Calculated properties

Task: estimate the DFT-PBEsol result for CsMgBr3 (P63/mmc).
Answer: highest phonon frequency at q = 0 for the cell used in the calculation 328.6 cm^-1